Calculated properties

Compound, System, Method, Wiberg index W_Zn–I, Wiberg bond index (WBI) of the Zn–water bond
aqueous [ZnI2(H2O)2], "tetrahedral, singlet", ωB97M-V/SMD//B3LYP-D4 with no outer waters, 0.33, 0.10